## NbMoWReSe8 (space group Pmm2, #25), +0.75% (010) biaxial strain
HSE06+D3(BJ) results
density of states within about 0.4 eV of the Fermi level: 0.264 states/eV per atom
energy relative to the unstrained cell: 1.312 meV/atom
mean in-plane stress, positive in tension: 1.543 GPa

## CoNi2Pt3Al6 (space group Pm, #6)
r²SCAN+rVV10 results
density of states within about 0.4 eV of the Fermi level: 0.440 states/eV per atom

## LaY3Si4 (space group Cm, #8), Cm chemical order, 44% hetero-pairs
MS0 results
density of states within about 0.4 eV of the Fermi level: 0.573 states/eV per atom

## Sc2Fe9Ga (space group P4/mmm, #123)
DFT (LDA) results
density of states within about 0.4 eV of the Fermi level: 1.184 states/eV per atom
spin polarisation near the Fermi level: -34.49 %
largest spin moment on one atom: 2.152 μB

## ReMo2PtTe8 (space group P2/m, #10)
rev-vdW-DF2 results
density of states within about 0.4 eV of the Fermi level: 0.837 states/eV per atom

## americium (Am) (space group I4/mmm, #139)
DFT-PBEsol results
density of states within about 0.4 eV of the Fermi level: 2.076 states/eV per atom
largest spin moment on one atom: 6.073 μB

## CrCu4 (space group P-1, #2)
DFT-r2SCAN results
remark: not the ground state
density of states within about 0.4 eV of the Fermi level: 0.443 states/eV per atom
largest spin moment on one atom: 3.230 μB

## Mn3Co2Pt3Ni4 (space group P2/m, #10), [100]–[010] shear strain: +2.25%
vdW-DF2 results
density of states within about 0.4 eV of the Fermi level: 1.200 states/eV per atom
spin polarisation near the Fermi level: 2.08 %
largest spin moment on one atom: 3.259 μB

## FeNi2Al3 (space group P4/mmm, #123)
DFT-PBEsol results
density of states within about 0.4 eV of the Fermi level: 0.593 states/eV per atom

## Nb2WHfO8 (space group Cmmm, #65)
r²SCAN+D3(BJ) results
density of states within about 0.4 eV of the Fermi level: 0.406 states/eV per atom

## Ta3TiMn8Ga4 (space group Pm-3m), on the lattice of Ta3TiMn8Al4
DFT-PBEsol results
density of states within about 0.4 eV of the Fermi level: 0.744 states/eV per atom
spin polarisation near the Fermi level: -76.62 %
largest spin moment on one atom: 1.264 μB

## Ta4ReWMnV (space group Pmm2)
DFT-r2SCAN results
density of states within about 0.4 eV of the Fermi level: 0.651 states/eV per atom